Simulation summary

Nb6RhPd(100) slab (P4/mmm) | DFT (r2SCAN) | surface energy: 2.23 J/m²
CuZnBeInSe4 (I-4) | r2SCAN+rVV10 | density: 5.42 g/cm³ | energy above competing phases: 21 meV/atom | cohesive energy: 3.58 eV/atom
CuIn2PSe2 (I-4m2), temperature: 300 | Boltzmann equation in PBEsol | mean width of the phonons, as a share of their frequency, at 300 K by the Boltzmann equation in PBEsol: 2.46 % | share of the lattice thermal conductivity that is tunnelling between modes at 300 K by the Boltzmann equation in PBEsol: 0.86 %
CsTeSe3 (P21/c) | DD-r2SCANH with spin-orbit coupling | calculated band gap: 1.40 eV
Mg2PdIn2 (I4/mmm) | DFT (r2SCAN) | ratio of the second-greatest to the greatest of the three principal plasma energies: 1 | share of sunlight that a flat surface absorbs: 16 % | transmittance of daylight through a film 10 nm thick: 21 % | plasmonic quality −ε1/ε2 at 633 nm: 1.97 | reflectance at 633 nm: 86 % | contrast of the reflectance between polarisations at 633 nm: 2 points
Sc5Pt2Bi (I4/mcm) | r2SCAN, from the optical spectrum | plasma energy of the free electrons: 1.84 eV
La2Te (R-3m), wavelength: 633, thickness: 10 | PBEsol, from the optical spectrum | plasma energy of the free electrons: 2.28 eV
ZnIn2Te4 (zinc indium telluride) (I-4) | hybrid DFT (HSE06) | electronic permittivity: 7.99 | lowest optical vibration at Γ: 53 cm⁻¹ | highest vibration at Γ, with the longitudinal shift: 193 cm⁻¹